crystal & system & method & remark & result \\
\hline
defect-pyrochlore RbNbO3 & stress-free & r2SCAN+rVV10 & not checked against measurements; the perovskite cell is probably only metastable; the defect-pyrochlore cell's phonons weren't tested & energy relative to perovskite 131.3 meV per formula unit \\
uncovered (111) face of copper & C atom (in C4H10AlO; bonded to H, O and 2 C) of the adsorbed product of the step AlMe2(OiPr) → AlMe(OiPr)* + Me*, coverage 1.14 × 10¹⁴ cm⁻² & RPBE ΔSCF on r2SCAN+rVV10 geometries & not checked against measurements; the product may have lower forms & core-level C 1s binding-energy shift (relative to C bonded to H, O and 2 C in gaseous AlMe2(OiPr), after adding the adsorbate-free surface's work function) -0.83 eV \\
(100) face of TiN with no adsorbed species & one impact of a neutral 25 eV Kr atom, at normal incidence, lateral offsets 1.08 Å from N at the top and 1.12 Å from Ti 0.2 Å down from the top, surface at 0 K & r2SCAN molecular dynamics & one trajectory, not a mean & residual kinetic energy of the retained atoms when the run ends at 289 fs 5.14 eV; potential energy change at the end of the simulation (289 fs) 6.18 eV; energy lost to the surrounding solid (modeled as damping) by the end of the simulation at 289 fs 5.59 eV \\
reactant adduct in the vapor-phase protolysis step NbCl5 + CH3CH2OH → Nb(CH3CH2O)Cl4 + HCl & singlet spin state & ωB97M-V//ωB97X-D3(BJ) & not checked against measurements & H − H(separated reactants) at 298 K -84.7 kJ/mol \\